Simulation summary

1. Si¹⁺–O–Si⁴⁺ hop of thallium in model A of the interface between (110) silicon and SiO₂ (crossing path 33, Si–O–Si bond angle of 160°) subjected to -4.5% strain: HSE06 (remark: the structure didn't stay intact) formation energy with the atom's chemical potential taken in crystalline Si 1.10 eV, ΔE of the hop 3.49 eV
2. In for Si in plane 1 (site 3, with 2 Mo and 3 Si as neighbours) at a contact of amorphous Mo0.33Si0.67 on Si, sample 2: PET-MAD (a learned potential, unrelaxed) segregation energy relative to the bulk 0.111 eV
3. insertion of GeH(OH) into the H₃Sn–Cl bond: ωB97M-V (Psi4) complex binding energy 36.24 kJ mol⁻¹, energy barrier of the insertion reaction 11.40 kJ mol⁻¹, reaction energy ΔE -105.07 kJ mol⁻¹
4. O₂ on O-covered Mo(110) (θO = 1/4 ML): the mean of r2SCAN and BEEF-vdW E_act (O₂ diss.) 0.00 eV, energy change on dissociative chemisorption of O₂ -7.53 eV, surface work function (WF) before interaction with the incident O₂ 4.76 eV
5. (101̄2) grain boundary in ruthenium doped substitutionally with oxygen at the site of small local atomic volume: PET-MAD (a learned potential) segregation energy normalized by the number of defects -1.67 eV, boundary energy γ -0.822 J/m², grain boundary expansion 0.537 Å
6. -0.1%-strained Si(110)/SiO₂ interface model A with Pb migrating across site 19 on the Si³⁺–O–Si⁴⁺ path (θ(Si–O–Si) = 143°): PET-MAD (a learned potential) formation energy with the atom's chemical potential taken in crystalline Si 0.1 eV, ΔE of the hop 3.97 eV
7. Σ13(134) iridium grain boundary with Cl substituted at the spacious site and one Si atom in interstitial void 3: PET-MAD (a learned potential) segregation energy normalized by the number of defects -1.94 eV, boundary energy γ 0.0478 J/m², grain boundary expansion 1.10 Å
8. S for Si in the film (site 10, with 5 Ti and 3 Si as neighbours) at a contact of amorphous Ti0.50Si0.50 on Si, wide sample 6: HSE06 + spin-orbit coupling segregation energy relative to the bulk -2.49 eV, ΦBn shift 0.0135 eV
9. Ga hopping along Si³⁺-Si³⁺-S(for O) at a Si(001)/SiO2 interface, model B (entry 1: Si-Si 2.26 Å, Si-O-Si 123°): PET-MAD (a learned potential) ΔE of the hop -0.598 eV, E_mig 0.349 eV
10. a Σ9(114) grain boundary in Co, second form, with F in hole 1 and F in hole 3: PET-OMATPES (a learned potential) segregation energy normalized by the number of defects -2.22 eV, boundary energy γ -1.51 J/m², grain boundary expansion 1.04 Å
11. sample 9 of the contact of amorphous Ti₀.₅₀(Si,Ge)0.50 on Si₀.₅Ge₀.₅ with Ge replaced by In at plane 3, site 4 (2 Ge and 2 Si neighbours): r2SCAN (our DFT code, unrelaxed, spin orbit: False) segregation energy relative to the bulk -0.658 eV, ΦBn shift 0.575 eV
12. oxygen diffusion via O–Si⁴⁺–O around site 140 of amorphous SiO₂ model A (Si–O–Si bond angles of 174° and 145°): r2SCAN (VASP, on a learned potential's structure) ΔE of the hop 0.292 eV, E_mig 1.85 eV
13. S hopping along Ge(for Si⁰)-Si²⁺-NH(for O) at a Si(111)/SiO2 interface, model C (entry 45: Si-Si 2.42 Å, Si-O-Si 139°): PET-MAD (a learned potential) ΔE of the hop 1.74 eV, E_mig 2.91 eV
14. a Σ3(111) grain boundary in Ir with P for its roomy atom: LDA (CP2K, on a learned potential's structure) specific grain boundary resistance 1.222 fΩ m²
15. O/Au(111) adsorption system: the mean of r2SCAN and BEEF-vdW O adsorption energy at 1/4 ML coverage -0.0505 eV, incremental adsorption energy of O from 1/4 to 1/2 ML coverage 0.658 eV, differential adsorption energy of oxygen on going from 1/2 to 1 monolayer 1.78 eV, ΔΦ at 1/4 ML 0.66 eV, vertical vibrational frequency of oxygen at a coverage of 1/4 monolayer 366 cm-1, energy to exchange the top two layers with adsorbed oxygen 0.00 eV/atom
16. insertion reaction of AlF with the F₃Si–OH σ bond: MP2 (PySCF) energy barrier of the insertion reaction 65.36 kJ mol⁻¹, reaction energy ΔE -68.75 kJ mol⁻¹